Crystal; Case; Functional; Remark; Forward barrier [eV]; Reverse barrier [eV]; Reaction energy (final less initial state) [eV]
O monovacancy close to the am-SiO₂/beta-Ga₂O₃(2̄01) heterointerface; 5.1 Å into the amorphous SiO2 from interface 1, total charge 0, reaction: Si-Si + H2O → Si-OH + H-Si; HSE06 hybrid DFT; "one path at one site in one model; an end point may not be fully relaxed; not checked against measurements"; 1.22; 2.53; -1.30
V_O defect in the vicinity of the polar-face 4H-SiC/nitrided SiO₂ interface; 5.6 Å into the amorphous SiO2 from interface 1, the Si face, (0001), of 4H-SiC against nitrided SiO2, total charge 0, reaction: Si-Si + H2O → Si-OH + H-Si; HSE06 hybrid DFT; "one path at one site in one model; may include a change elsewhere in the stack; not checked against measurements"; 1.07; 3.37; -2.30